Calculated properties

Formula, Space group, Method, Result
LuSc3O6, "R3, no. 146", r2SCAN meta-GGA, static permittivity 18
Cs3KAu2P2, Pm, MS1, energy of formation -0.5 eV/atom
In2Al3N5, R-3m, r2SCAN meta-GGA, lattice constant a 3.031 Å; lattice constant c 37.67 Å; density 6.327 g/cm³; mean distance to the nearest neighbour 2.114 Å; shortest distance from N to its first shell of neighbours 2.069 Å; longest distance from N to its first shell of neighbours 2.277 Å
MgZn2Ge3As6, C2, r2SCAN meta-GGA, density 4.899 g/cm³; mean distance to the nearest neighbour 2.450 Å; lattice constant a 12.91 Å; lattice constant b 5.661 Å; lattice constant c 8.104 Å; β of the conventional cell 109.7 °